{"formula": "ZrSeS", "sg": "P3m1", "xc": "r2SCAN+D3(BJ)", "hole effective mass (harmonic mean over directions) [m0]": 0.345}
{"formula": "Li2OsFeN6", "sg": "R-3", "case": "at 8 GPa", "xc": "optB86b-vdW", "net spin moment [μB/atom]": 0.02}
{"formula": "PtCuAl2", "sg": "P2/m", "case": "-1.5% biaxial strain in the (001) plane", "xc": "LDA", "volume per atom [Å³/atom]": 13.4}
{"formula": "zincblende Sn0.5Ge0.5", "xc": "PET-OMat-S (machine-learned potential)", "remark": "without LO-TO splitting", "highest phonon wavenumber at q = 0 (without LO–TO splitting) [cm⁻¹]": 221}
{"formula": "zincblende NbN", "xc": "LDA", "N(E) within ~0.2 eV of E_F [states/eV per atom]": 0.660, "average v_F [10⁵ m/s]": 3.810, "E − E_rocksalt [meV atom⁻¹]": 360.2}
{"formula": "NbNi3", "sg": "Pmmn", "case": "+2.4% biaxial strain in the (010) plane, other dimensions held", "xc": "AM05", "N(E) within ~0.2 eV of E_F [states/eV per atom]": 0.680}
{"formula": "Re2V2TaSc", "sg": "Imm2", "xc": "r²SCAN", "remark": "doubtful: it includes the strain energy of another functional's geometry", "formation enthalpy [eV atom⁻¹]": -0.33}
{"formula": "Sn2KBr5", "sg": "I4/mcm", "xc": "GGA-PBE", "volume per atom [Å³/atom]": 33.7}
{"formula": "PtHfS4", "case": "two-dimensional (2D) nanosheet, under an in-plane biaxial strain of +1.5%", "xc": "HSE03", "electron affinity (EA) [eV]": 4.99}
{"formula": "InTaCl8", "sg": "P2", "xc": "GGA-PBE", "remark": "doubtful: it includes the strain energy of another functional's geometry", "formation enthalpy [eV atom⁻¹]": -1.24}
{"formula": "Tl2S", "case": "two-dimensional (2D) nanosheet", "xc": "r²SCAN", "average in-plane Young's modulus Y_2D [N/m]": 14.89}
{"formula": "MoSTe", "sg": "F-43m", "xc": "CHGNet 0.3.0 (machine-learned potential)", "volume per atom [Å³/atom]": 22.4}